DFT results

PBE+D3(BJ) gives ordered GaTe₀.₅Se₀.₅ (space group R3m) ((0001) biaxial strain, ε = -2%) a ΔE vs. the undeformed cell of 6.903 meV per atom and a mean in-plane stress (negative in compression) of -2.012 GPa. PBE gives 3C-silicon carbide (space group F4̄3m) (+2% strain applied along the [001] axis) a ΔE vs. the undeformed cell of 4.169 meV per atom and a longitudinal stress in uniaxial tension (+) or compression (−) of 6.547 GPa. GFN1-xTB (tight binding) gives SnSi₅Ge₆ (space group Pm) (+1.6% strain applied along the [100] axis) a ΔE vs. the undeformed cell of 1.780 meV per atom and a longitudinal stress in uniaxial tension (+) or compression (−) of 1.503 GPa. PBEsol predicts that weberite-type TaY₃O₇ (space group C222₁) (shear strain of +1.12% between the [010] and [001] directions) has a ΔE vs. the undeformed cell of 0.516 meV per atom and a shear component of the stress tensor of 1.134 GPa. PBEsol gives Ti₂ZrBa₃O₉ (space group P4/mmm) ((001) biaxial strain, ε = -0.5%) a ΔE vs. the undeformed cell of 0.875 meV per atom and a mean in-plane stress (negative in compression) of -1.820 GPa. PET-OMat-S (machine-learned potential) gives CoNiGeSi (space group Pmn21) (-3.6% biaxial strain in the (001) plane) a ΔE vs. the undeformed cell of 27.11 meV per atom and a mean in-plane stress (negative in compression) of -9.782 GPa. AM05 gives lithium indium oxide (LiInO₂) (space group I4₁/amd) ((001) biaxial strain, ε = +2.4%) a ΔE vs. the undeformed cell of 8.133 meV per atom and a mean in-plane stress (negative in compression) of 4.641 GPa. AM05 predicts that strontium hydride fluoride (SrHF) (space group F4̄3m) ((001) biaxial strain, ε = +1.5%) has a ΔE vs. the undeformed cell of 2.229 meV per atom and a mean in-plane stress (negative in compression) of 1.507 GPa. PET-OMat-S (machine-learned potential) gives CuGaS2 (space group P3m1) (-2% biaxial strain in the (0001) plane) a ΔE vs. the undeformed cell of 7.001 meV per atom and a mean in-plane stress (negative in compression) of -2.959 GPa. EAM (force field) gives Cu₃AuMg₂ (space group R3̄m) (+1.5% biaxial strain in (0001), no Poisson relaxation) a ΔE vs. the undeformed cell of 4.426 meV per atom and a mean in-plane stress (negative in compression) of 2.794 GPa. PET-OMat-S (machine-learned potential) gives NbTaScYO₈ (space group P2) (-1.2% strain applied along the [001] axis) a ΔE vs. the undeformed cell of 1.119 meV per atom and a longitudinal stress in uniaxial tension (+) or compression (−) of -2.375 GPa. PBEsol predicts that ordered PbHf₀.₅Ti₀.₅O₃ (space group Pmm2) (+2.4% biaxial strain in (001), no Poisson relaxation) has a ΔE vs. the undeformed cell of 14.76 meV per atom and a mean in-plane stress (negative in compression) of 7.271 GPa. PET-OMat-S (machine-learned potential) gives In₁₂CuAg₂Au (space group Pmm2) ((100) biaxial strain, ε = +0.8%) a ΔE vs. the undeformed cell of 0.304 meV per atom and a mean in-plane stress (negative in compression) of 0.222 GPa. PET-OMAD-S (machine-learned potential) predicts that ZrTi6N7 (space group R-3m) (+1.5% uniaxial strain along [1-100], other dimensions held) has a ΔE vs. the undeformed cell of 3.122 meV per atom and a longitudinal stress in uniaxial tension (+) or compression (−) of 6.687 GPa. SevenNet-l3i5 (machine-learned potential) predicts that NbZrF₆ (space group Fm3̄m) (+1% biaxial strain in (111), no Poisson relaxation) has a ΔE vs. the undeformed cell of 2.088 meV per atom and a mean in-plane stress (negative in compression) of 1.748 GPa. MACE-MPA-0 (machine-learned potential) predicts that ordered In₁.₅Ga₀.₅S₃ (space group R3) ((0001) biaxial strain, ε = -3%) has a ΔE vs. the undeformed cell of 19.28 meV per atom and a mean in-plane stress (negative in compression) of -4.900 GPa. Tersoff (force field) predicts that GeSi₁₁ (space group P4̄m2) ((001) biaxial strain, ε = +2.4%) has a ΔE vs. the undeformed cell of 9.953 meV per atom and a mean in-plane stress (negative in compression) of 3.229 GPa. MACE-MPA-0 (machine-learned potential) predicts that NbTiO₄ (space group Pca2₁) (-3.6% biaxial strain in (100), no Poisson relaxation) has a ΔE vs. the undeformed cell of 36.95 meV per atom and a mean in-plane stress (negative in compression) of -14.49 GPa. PET-OMat-S (machine-learned potential) gives Ba2SnTiO6 (space group P4/mmm) (+1.5% biaxial strain in the (001) plane) a ΔE vs. the undeformed cell of 5.301 meV per atom and a mean in-plane stress (negative in compression) of 3.984 GPa. r2SCAN predicts that W₃Ge₂Si₄ (space group Cm) (+2.25% biaxial strain in (001), no Poisson relaxation) (remark: doubtful) has a ΔE vs. the undeformed cell of 22.87 meV per atom. PBE predicts that ordered ZnS₀.₅Se₀.₅ (space group P3m1) ((0001) biaxial strain, ε = +2%) has a ΔE vs. the undeformed cell of 6.195 meV per atom and a mean in-plane stress (negative in compression) of 2.465 GPa. MACE-MPA-0 (machine-learned potential) predicts that InAgCoCe₂ (space group Pmc2₁) ((100) biaxial strain, ε = -2%) has a ΔE vs. the undeformed cell of 4.378 meV per atom and a mean in-plane stress (negative in compression) of -1.510 GPa. PBEsol gives trigonal potassium fluorogermanate (+1.5% strain along [0001], no Poisson relaxation) a ΔE vs. the undeformed cell of -0.033 meV per atom and a longitudinal stress in uniaxial tension (+) or compression (−) of 0.646 GPa. GFN1-xTB (tight binding) gives 3R graphite (carbon) ((0001) biaxial strain, ε = +2%) a ΔE vs. the undeformed cell of 30.22 meV per atom and a mean in-plane stress (negative in compression) of 27.01 GPa.